Computed values

* VCsBr3 (P6_3/mmc, no. 194), no spin: PW91 computed band gap 0.00 eV
* Li2TaNbO6 (R3): HSE06@PBE computed band gap 6.04 eV
* GaPd2 (P-62m, no. 189): rev-vdW-DF2 computed band gap 0.00 eV
* SnSr2S4 (Ama2, no. 40), +2.4% biaxial strain in the (010) plane, other dimensions held: HSE06@PBE computed band gap 3.41 eV
* GeSi2N4 (P2_1/m, no. 11): PBE0@PBE computed band gap 5.95 eV
* Cd2MgSeTe2 (P3m1, no. 156), -2.4% uniaxial strain along [1-100]: GW (G0W0 from PBE) computed band gap 1.53 eV
* ordered Ba0.5Ca0.5TiO3 (P4/mmm, no. 123): GLLB-SC computed band gap 3.99 eV
* ordered CrHf0.5Zr0.5N2 (Cmmm, no. 65), -4.5% biaxial strain in the (001) plane: HSEsol computed band gap 0.00 eV